Simulation summary

Crystal; Space group; Case; Theory; Remark; Result
Ta₂WRu; No. 123; +3% [110] uniaxial strain; GGA-PBEsol; -; average Poisson strain -0.923 %
Na₄Au₂CTe; No. 38; constrained to the Na₄Au₂CSe lattice; GGA-PBEsol; doubtful; D(E) averaged from about 0.2 eV below to about 0.2 eV above EF 0.054 states/eV per atom